According to vdW-DF3-opt2, AuK2As (Cmcm, No. 63) has a volume of 28.8 Å3/atom.

According to r2SCAN, Pd2ZrLi (P4/mmm, No. 123) has a mass per unit volume of 7.94 g/cm³, a ΔE vs. competing phases of 15 meV per atom, a cohesive energy (E_coh) of 4.46 eV atom⁻¹ and a density of states at the Fermi energy of 0.47 per eV per atom.